First-principles data

amorphous indium-zinc oxide (5:1 In:Zn), O atom (bonded to 3 In; to 4 In without the defect; 3.72 Å from the defect) at interstitial H (charge -1; as H on metal; nearest metals In at 1.8 Å, In at 2.3 Å, In at 2.4 Å, In at 3.6 Å and In at 3.7 Å)
functional: LAK on r2SCAN geometries
remark: such values missed their lab check; a learned potential made the glass; usually not the lowest form at this charge; includes a lasting rearrangement of the glass
quadrupole coupling C_Q of ¹⁷O: 3.48 MHz

Ta on Al's site near the interface of amorphous Al2O3 on amorphous InGa3Zn2O8, 0.1 Å into the amorphous InGa3Zn2O8 from interface 1, at a site bonded to 5 O, Fermi level at the VBM of amorphous InGa3Zn2O8, against bcc Ta and fcc Al
functional: HISS
remark: one site in one model; a hybrid's energy for a metal is a doubtful reference; not checked against measurements
formation energy (charge +2): -5.61 eV

pristine Cu2O(111) after adsorption of 0.8 HCl/nm², removal of one surface atom as CuCl(g), in-plane supercell area: 1.24 nm2
functional: r2SCAN+rVV10
remark: not checked against measurements; a rebuilt layer, which a real surface needn't reach; an upper bound; its electronic state is in doubt
removal energy (at the easiest site found, with any ligands taken from the surface): 3.73 eV

reaction CH3C* → CH3* + C* on Al/Cu-terminated η2-CuAl(001) (axes b < c < a)
functional: harmonic transition-state theory on rev-vdW-DF2
remark: this method missed its lab check on barriers
log10 of the forward rate constant in s⁻¹ (200 °C): -5.8
log10 of the forward rate constant in s⁻¹ (300 °C): -2.5
log10 of the forward rate constant in s⁻¹ (400 °C): -0.2
log10 of the backward rate constant in s⁻¹ (300 °C, per site at unit coverages): -1.3

gaseous SbH(NEtMe)2⁺, doublet, cation of: bis(ethylmethylamido)hydridoantimony
functional: ωB97X-D3(BJ)
lowest Hirshfeld spin population on one ethylmethylamido ligand: -0.01
highest Hirshfeld spin population on one ethylmethylamido ligand: 0.93

a Si dangling bond (backed by two O and one Si) with added SH near the interface of SiO2 on Si(001) (model 2), 0.9 Å into the amorphous SiO2 from interface 1
functional: HISS
remark: one site in one model; the defect moves or rebonds away from this site; the site was built around H, so may be tight; a lower structure may be missing; its depth differs with its charge; not checked against measurements
binding energy (positive if bound) relative to a free SH radical (Fermi level at the VBM of Si): 1.45 eV
binding energy (positive if bound) relative to a free SH radical (Fermi level at mid-gap of Si): 2.16 eV
binding energy (positive if bound) relative to a free SH radical (Fermi level at the CBM of Si): 2.86 eV

wurtzite aluminum nitride, complex formed by substitutional silicon on the aluminum site and a vacancy on the aluminum sublattice (Si_{Al}–V_{Al}), N↑ − N↓ equivalent to 1 μB at q = -1 and 0 μB at q = -2, higher-lying local minimum at q = -1
functional: DFT-r2SCAN
remark: such values missed their lab check
relaxation energy (charge -1, from the geometry of charge -2): 0.52 eV
Huang Rhys factor (charge -1, from the geometry of charge -2): 8.6
effective phonon energy (charge -1, along the -1/-2 configuration coordinate): 47 meV
relaxation energy (charge -2, from the geometry of charge -1): 0.69 eV
Huang Rhys factor (charge -2, from the geometry of charge -1): 11
effective phonon energy (charge -2, along the -1/-2 configuration coordinate): 55 meV

shorted metal-ferroelectric-metal structure of Pca2_1 Hf0.5Zr0.5O2(111) with Ru(0001) as top and bottom electrodes, 6 cation planes thick, ordered alloy, hcp Ru strained to fit the film, abrupt single-domain model, polarization counted from cubic fluorite, with Mg in place of all the outermost cations and 1 O removed for each outermost cation at its top interface, polarized away from the top interface, at the interface that the polarization points away from
functional: r2SCAN+rVV10
remark: not checked against measurements; the film reconstructed here
distance from the film's outermost cations to the electrode's first plane: 2.59 Å
buckling of the electrode's first plane: 0.19 Å
Bader charge of the nearer half of the electrode: -0.42 e/nm²

Mo atom inserted into amorphous Al3O3N, total charge +2, sample mean over the set of cells
functional: DFT-r2SCAN
remark: not checked against measurements; a learned potential made the glass; a lower path may be missing
barrier to migrate 10 Å from its lowest site: 3.54 eV

wurtzite gallium nitride, complex formed by substitutional germanium on the gallium site and a vacancy on the gallium sublattice (Ge_{Ga}–V_{Ga}), spin state with total moment 3 μB for defect charge +1 and 2 μB for defect charge 0
functional: DD-r2SCAN
remark: the spin is unsure
transition level above valence band (+1/0): 1.27 eV
transition level below conduction band (+1/0): 2.42 eV

carbon at an interstitial site near the interface of nitrided SiO2 with the polar basal faces of 4H-SiC, 5.4 Å into the 4H-SiC from interface 2, the C face, (000-1), of 4H-SiC against nitrided SiO2, bonded to 1 C + 2 Si at charge +2, bonded to 4 Si at charge -2
functional: DFT-HSE06
remark: one site in one model
net spin moment (charge state +1): 1 μB
length of the C atom's shortest bond, to C (charge state +1): 1.303 Å
intrinsic atomic orbital (IAO) charge of the C atom (charge state +1): -0.52 e
largest Hirshfeld spin of one atom, on C (charge state +1): 0.38 μB

α-cristobalite SiO2(101) with 4.9 single silanols per nm², band of the antisymmetric C-H stretch of CH2 bonded to C and N (one mode per cell) at the reacting site after the step O-H* + Hf(NEt2)4 → O-Hf(NEt2)3* + HNEt2, 1.6 nm² cell
functional: rev-vdW-DF2
remark: the product may have lower forms
mean length of the stretching bonds: 1.104 Å